PBE+U predicts that Li2MnF4 (Cmmm, #65) has a maximum spin magnetic moment on a single atom of 4.567 μB and a direction-averaged hole mass mh (harmonic mean) of 4.059 mₑ.

PBE+D3(BJ) gives 1T-hafnium disulfide (-1% biaxial strain in the (0001) plane) a cell volume per atom of 21 A^3/atom.

DFT-PBE gives TiSnS4 (P-3m1, #164) (on the lattice of HfSnS4) (remark: doubtful) an electron band mass of 0.82 mₑ.

DFT-PBEsol gives MnInAl (Fmmm, #69) (-2.4% biaxial strain in the (010) plane, other dimensions held) a nearest-neighbor distance averaged over all atoms of 2.550 angstrom, a shortest In–X distance (X in the first shell) of 2.632 angstrom and a maximum first-shell bond length around indium of 3.181 angstrom.